DFT results

- AgPdAl2 [Fm-3m], (110) surface, 4.4 Å film: r2SCAN meta-GGA theoretical energy gap 0.00 eV
- W2MoN3 [P-62m], (10-10) surface, 8.6 Å film: PET-MAD-S 1.6 (machine-learned potential) specific surface energy 2.19 J/m2
- In₂GaAs₃, (11-20) film, ≈11-Å-thick layer, film plane {110} in the underlying cubic frame, outermost As exchanged for Sb: GGA-PBE ionization potential 4.69 eV
- InAl₂GaSb₄ [Pmm2]: GGA-PBE theoretical density 4.766 g/cm^3, avg. NN distance rNN 2.714 Å, lattice parameter along the a axis 4.474 Å, b 8.961 Å, unit-cell parameter c 6.306 Å, mean bond length at the Ga site for 4-fold coordination 2.700 Å
- BiInSe₃ [R3m]: PBE+D3(BJ) (remark: doubtful) conduction-band effective mass 0.18 m₀
- ordered Mg₀.₅Zn₀.₅O, (010) film, thickness ≈ 11 Å, indexed as {10-10} in the underlying hexagonal cell: PW91 ionization potential 5.26 eV
- SnSi₂ [I4/mmm], (110)-oriented surface, 7.1 Å thick: SCAN theoretical energy gap 0.00 eV
- ordered Sn₀.₅Si₀.₅O₂ [Immm]: DFT-LDA direction-averaged hole mass mh (harmonic mean) 1.594 m₀
- CdHgSTe [P3m1], (112̄0)-oriented surface, 8.9 Å thick: GGA-PBE avg. NN distance rNN 2.592 Å, separation of the film's two opposite outermost atomic planes 7.585 Å, shortest interatomic distance 2.490 Å
- Ga5AlP3N3 [Cm]: revTPSS (remark: doubtful: it includes the strain energy of another functional's geometry) ΔE_mix vs. Cm Ga₅AlN₆ and Cm Ga₅AlP₆ 159.4 meV atom⁻¹
- TaMoSe₄ [P6̄m2]: PBE+D3(BJ) density of states within about 0.4 eV of the Fermi energy 0.367 states/eV per atom
- Cs₂Ca₂BrCl₅ [I4/mmm]: GGA-PBE B0 23 GPa
- MgPbSSe [R3m], (112̄0)-oriented surface, 6.1 Å thick: HSE06@PBE E_vac − E_CBM 3.60 eV
- fergusonite yttrium orthoniobate, (110)-oriented surface, 9.5 Å thick: GGA-PBEsol theoretical smallest direct gap 3.461 eV [expt.: bulk YNbO4 (C2/c): optical gap 4.4 eV (luminescence excitation spectrum)]
- MnCo₃ [Pm3̄m]: GGA-PBEsol theoretical energy gap 0.00 eV
- gold [Fm3̄m], (111)-oriented surface, 14.1 Å thick: GGA-PBEsol work function φ 5.21 eV [expt.: work function 5.3 eV (single crystal, (111) face)]